Q: What does DFT-PBEsol give for scandium phosphate (ScPO₄) (Cmcm, orthorhombic)?
A: The elastic Debye temperature is 626.2 K.

Task: estimate the MACE-MPA-0 (machine-learned potential) result for Ni1 Pt2 Ta1 (I4/mmm, tetragonal).
Answer: elastic Debye temperature 340.4 K

Task: estimate the DFT-r2SCAN result for Al4 Cu1 Ni1 Rh2 (Amm2, orthorhombic) (on the lattice of Co2NiCuAl4).
Answer: elastic Debye temperature 545.1 K

Q: What does DFT-r2SCAN give for Ca1 Ga1 Mg5 Sn1 (C2/c, monoclinic)?
A: The elastic Debye temperature is 337.7 K.